First-principles data

## Ir1 Si1 Zr1 in P$\bar{6}$2m
SG4 results
V/N: 15.7 Å3/atom

## A15 Mo$_3$Ge, at 3 GPa
MACE-MPA-0 (machine-learned potential) results
V/N: 15.2 Å3/atom